Calculated properties

C6H5IN2O2 (space group P-1) by r2SCAN+rVV10 -> conduction-band effective mass at 24° from [10−1] 1.8 m_0, conduction-band effective mass at 19° from [1−11] 7.9 m_0, me* at 7° from b 17 m_0
Fe2TiV3(PO4)6 (space group P1, #1) by r2SCAN+U -> electron effective mass in a direction tilted 4 degrees from the c axis 28 m_0